r²SCAN+rVV10 predicts that wurtzite GaN alloyed with Zn and Si at 16.7% and 16.7% of the cation sites, respectively ((0001)-oriented film at -2% biaxial strain, single Ga₃₂Zn₈Si₈N₄₈ special quasirandom structure, lowest unconstrained polarization-switching path found for 48 formula units) has a saddle-point volume per cation site of 21.85 Å3, a lattice parameter ratio c/a of the transition-state structure of 1.718 and a calculated VBM–CBM gap (at the transition state) of 1.79 eV.
harmonic transition-state theory on RPBE//rev-vdW-DF2 predicts that dissociation of adsorbed HCl into adsorbed Cl and H on Si-terminated PtSi(011) (lattice axes ordered b < a < c) precovered with 7.6 Pt per nm² (simulation cell of 1.58 nm² in the surface plane) (remark: the layer has a lower arrangement that the search missed; the saddle has no imaginary mode on a rigid slab) has a log10 of the reactive sticking coefficient at 300 °C of -4.0.
HSE06 predicts that an O atom (bonded to 2 Si at 1.63 to 1.64 Å with an angle of 151°; 2.0 Å from the defect's centre; 0.1 Å into the Si from the Si/SiO2 interface at the channel's lower face) at a Si dangling bond (backed by two Si and one O) with added F (charge 0; at the Si/SiO2 interface at the channel's lower face) in a stack of HfO₂/SiO₂/Si(001) stack (model 2) (remark: one small model of the interface) has an oxygen partial atomic charge (IAO scheme, ground state) of -0.90 e.
HSE06 gives a vanadium dopant on a magnesium site in normal spinel MgAl₂O₄ (remark: less sure for a partly filled d or f shell; a charge may not be stable; the host's gap may be too narrow; this method missed its lab check) a (0/-) level relative to the valence band maximum of 7.18 eV and a (0/-) level's depth below the conduction band minimum of 0.00 eV.
r2SCAN predicts that an excess Zn atom in non-crystalline ZrB₂ (relaxed from the largest voids, site-averaged) (remark: not checked against measurements; a learned potential made the glass) has an E_sol (ref. bulk Zn) of 0.62 eV.
HSE06 on r²SCAN geometries gives an O atom (bonded to 4 In; 2.89 Å from the defect) at an O vacancy holding two H (charge +2; as one H on metal and a hydroxyl; the missing O was bonded to 3 In and 1 Zn; nearest metals In at 2.1 Å, In at 2.3 Å, Zn at 2.3 Å, In at 2.6 Å and Ga at 3.3 Å) in In-Ga-Zn oxide (amorphous, 4:1:1 metal atomic ratio) (remark: such values missed their lab check; a learned potential made the glass) a ¹⁷O quadrupole coupling constant (C_Q) of -1.72 MHz.
ωB97M-V/C-PCM//B3LYP-D4 gives the aqueous reaction SiH(CH3)2(OSiH3) + H2O → SiH(OH)(CH3)2 + SiH3(OH) (undissociated molecules at 1 mol/L in pure water, no explicit solvent) (remark: checked against only a few measurements) a reaction Gibbs energy ΔrG at 25 °C of 7.0 kJ/mol.
PBEsol ΔSCF on r²SCAN geometries predicts that the Ga_Zr–Va_O center in m-ZrO₂ (charge -3, on the O site with 3 Zr at 2.05 to 2.16 Å, atom: O with 1 Ga at 1.89 Å and 2 Zr at 2.07 to 2.16 Å, 1.9 Å from the defect) (remark: such values missed their lab check) has an O 1s core-level shift relative to the same site in the perfect crystal of -0.46 eV and an O 1s core-level shift with respect to the site-averaged pristine bulk value of -0.68 eV.
ωB97M(2) with measured sublimation enthalpies and rev-vdW-DF2's formation energy of the solid predicts that the reaction Al(CH3CH(CH2)CH3)3(g) + RuCp2(g) → RuAl(s) + 23/8 CH3C(CH2)CH3(g) + 7/2 CH3CCH(g) (remark: the same calculation in ωB97M-V missed its lab check) has a heat of reaction at 298 K (ΔH) of 5.67 eV.
G0W0@ωB97X-D3(BJ)//ωB97X-D3(BJ) gives gaseous Nb(NtBu)Cl2 (name: (tert-butylimido)dichloroniobium) (remark: not checked against measurements) an ionisation energy of occupied level 13, counted from the highest, degenerate levels grouped of 15.8 eV, an ionisation energy of occupied level 14, counted from the highest, degenerate levels grouped of 18.0 eV, an ionisation energy of occupied level 15, counted from the highest, degenerate levels grouped of 22.7 eV, an ionisation energy of occupied level 16, counted from the highest, degenerate levels grouped of 23.2 eV, an ionisation energy of occupied level 17, counted from the highest, degenerate levels grouped of 24.2 eV and an ionisation energy of occupied level 18, counted from the highest, degenerate levels grouped of 27.0 eV.
ωB97M-V//ωB97X-D3(BJ) predicts that the gas-phase dissociation YEt2(NH2)⁺ (rearranged) → YEt2⁺ + NH2 (remark: not checked against measurements) has an E_diss at 0 K of 2.39 eV.
ωB97M-V//ωB97X-D3(BJ) gives the reactant complex (RC) for the insertion reaction W(CH₃)₆ + SiH₂ → W(SiH₂CH₃)(CH₃)₅ in the gas phase (spin-zero state) (remark: not checked against measurements) an enthalpy relative to the separated reactants at 298 K of -29.5 kJ/mol.